Ti3Co2 [#123] by r²SCAN (remark: metallic, and in good metals electrons carry most of the heat) -> K/G 1.86, longitudinal speed of sound 6.36 km/s, shear-wave speed cs 3.56 km/s, average sound velocity 3.96 km/s, TD 489 K, κL,min 1.3 W m-1 K-1
AlAsS4 [#23] by r2SCAN+rVV10 -> K/G 2.23, longitudinal speed of sound 3.23 km/s, shear-wave speed cs 1.71 km/s, average sound velocity 1.91 km/s, TD 193 K, κL,min 0.43 W m-1 K-1
Pt2CuGa [#123] by r²SCAN (remark: metallic, and in good metals electrons carry most of the heat) -> K/G 2.73, longitudinal speed of sound 4.51 km/s, shear-wave speed cs 2.24 km/s, average sound velocity 2.51 km/s, TD 311 K, κL,min 0.86 W m-1 K-1
Cr2IrAl2B2 [Cmmm] by r²SCAN (remark: metallic, and in good metals electrons carry most of the heat) -> K/G 1.40, longitudinal speed of sound 7.55 km/s, shear-wave speed cs 4.57 km/s, average sound velocity 5.05 km/s, TD 687 K, κL,min 1.9 W m-1 K-1
HfAgIn2 [#123] by r²SCAN (remark: metallic, and in good metals electrons carry most of the heat) -> K/G 2.12, longitudinal speed of sound 3.95 km/s, shear-wave speed cs 2.12 km/s, average sound velocity 2.37 km/s, TD 258 K, κL,min 0.61 W m-1 K-1
Co2Ti3Nb(PO4)6 [#146] by r2SCAN+U -> K/G 2.32, longitudinal speed of sound 7.76 km/s, shear-wave speed cs 4.06 km/s, average sound velocity 4.54 km/s, TD 583 K, κL,min 1.6 W m-1 K-1
Zn(N3)2 [#5] by r²SCAN -> K/G 2.62, longitudinal speed of sound 3.50 km/s, shear-wave speed cs 1.76 km/s, average sound velocity 1.97 km/s, TD 243 K, κL,min 0.67 W m-1 K-1
CsPaH2Cl8 [P-1] by r2SCAN+rVV10 -> K/G 1.78, longitudinal speed of sound 2.46 km/s, shear-wave speed cs 1.39 km/s, average sound velocity 1.55 km/s, TD 154 K, κL,min 0.33 W m-1 K-1
Ta8Pt [I4/mmm] by r²SCAN (remark: metallic, and in good metals electrons carry most of the heat) -> K/G 2.66, longitudinal speed of sound 4.37 km/s, shear-wave speed cs 2.19 km/s, average sound velocity 2.45 km/s, TD 281 K, κL,min 0.72 W m-1 K-1
HfMn6Al6 [#44] by r²SCAN (remark: metallic, and in good metals electrons carry most of the heat) -> K/G 1.19, longitudinal speed of sound 6.09 km/s, shear-wave speed cs 3.83 km/s, average sound velocity 4.22 km/s, TD 511 K, κL,min 1.3 W m-1 K-1
Y4MgPd [#216] by r²SCAN (remark: metallic, and in good metals electrons carry most of the heat) -> K/G 2.43, longitudinal speed of sound 4.05 km/s, shear-wave speed cs 2.09 km/s, average sound velocity 2.34 km/s, TD 229 K, κL,min 0.50 W m-1 K-1
HfAgAu2 [#59] by r²SCAN (remark: metallic, and in good metals electrons carry most of the heat) -> K/G 3.28, longitudinal speed of sound 3.72 km/s, shear-wave speed cs 1.73 km/s, average sound velocity 1.95 km/s, TD 222 K, κL,min 0.58 W m-1 K-1
AgRhF4 [C2/c] by r²SCAN -> K/G 3.12, longitudinal speed of sound 3.23 km/s, shear-wave speed cs 1.53 km/s, average sound velocity 1.72 km/s, TD 211 K, κL,min 0.59 W m-1 K-1
CaYSe2F [#129] by r²SCAN -> K/G 4.16, longitudinal speed of sound 4.31 km/s, shear-wave speed cs 1.84 km/s, average sound velocity 2.08 km/s, TD 218 K, κL,min 0.55 W m-1 K-1
cotunnite-type CaH2 [Pnma] by r²SCAN -> K/G 1.38, longitudinal speed of sound 6.97 km/s, shear-wave speed cs 4.23 km/s, average sound velocity 4.68 km/s, TD 612 K, κL,min 1.7 W m-1 K-1
rock-salt LiCl [Fm-3m] by r²SCAN -> K/G 1.46, longitudinal speed of sound 5.63 km/s, shear-wave speed cs 3.37 km/s, average sound velocity 3.73 km/s, TD 434 K, κL,min 1.1 W m-1 K-1 [experimental value: longitudinal speed of sound 5.273 km/s (rock salt, 295 K, Hill average of single-crystal constants, ultrasonic pulse), transverse speed of sound 3.046 km/s (rock salt, 295 K, Hill average of measured single-crystal constants, ultrasonic pulse), Debye temperature 420 K]
YAgMo2O8 [P-1] by r²SCAN -> K/G 2.13, longitudinal speed of sound 4.67 km/s, shear-wave speed cs 2.51 km/s, average sound velocity 2.80 km/s, TD 353 K, κL,min 0.97 W m-1 K-1
Sc2Nb3Ge3 [Amm2] by r²SCAN (remark: metallic, and in good metals electrons carry most of the heat) -> K/G 1.73, longitudinal speed of sound 6.05 km/s, shear-wave speed cs 3.46 km/s, average sound velocity 3.84 km/s, TD 437 K, κL,min 1.1 W m-1 K-1
Y6P2SeS3 [C2/m] by r²SCAN (remark: metallic, and in good metals electrons carry most of the heat) -> K/G 1.56, longitudinal speed of sound 5.92 km/s, shear-wave speed cs 3.48 km/s, average sound velocity 3.86 km/s, TD 409 K, κL,min 0.91 W m-1 K-1
Al2Se5 [#87] by r2SCAN+rVV10 -> K/G 1.12, longitudinal speed of sound 3.88 km/s, shear-wave speed cs 2.48 km/s, average sound velocity 2.73 km/s, TD 280 K, κL,min 0.59 W m-1 K-1
YZrIn2 [P4/mmm] by r²SCAN (remark: metallic, and in good metals electrons carry most of the heat) -> K/G 1.98, longitudinal speed of sound 4.29 km/s, shear-wave speed cs 2.36 km/s, average sound velocity 2.63 km/s, TD 272 K, κL,min 0.60 W m-1 K-1
SrPt2B [P6222] by r²SCAN (remark: metallic, and in good metals electrons carry most of the heat) -> K/G 2.97, longitudinal speed of sound 3.92 km/s, shear-wave speed cs 1.89 km/s, average sound velocity 2.12 km/s, TD 244 K, κL,min 0.64 W m-1 K-1
VNi12Sn3 [P4/mmm] by r²SCAN (remark: metallic, and in good metals electrons carry most of the heat) -> K/G 2.13, longitudinal speed of sound 5.81 km/s, shear-wave speed cs 3.12 km/s, average sound velocity 3.48 km/s, TD 452 K, κL,min 1.3 W m-1 K-1
LaPtGa2 [#63] by r²SCAN (remark: metallic, and in good metals electrons carry most of the heat) -> K/G 2.88, longitudinal speed of sound 3.99 km/s, shear-wave speed cs 1.94 km/s, average sound velocity 2.18 km/s, TD 235 K, κL,min 0.57 W m-1 K-1